Simulation summary

## Co3Cu7 (C2/m)
PET-OMat-S (machine-learned potential) results
shear modulus (Hill average): 54.64 GPa
Young's modulus (Hill average): 146.4 GPa
Poisson's ratio (Hill average): 0.339
longitudinal speed of sound in a polycrystal: 5.022 km/s
transverse speed of sound in a polycrystal: 2.477 km/s
elastic Debye temperature: 365.8 K